Simulation summary

We ran DFT-r2SCAN on tetragonal LuRu2Ge2 [I4/mmm, tetragonal] and found that its volume is 17 Å³/atom.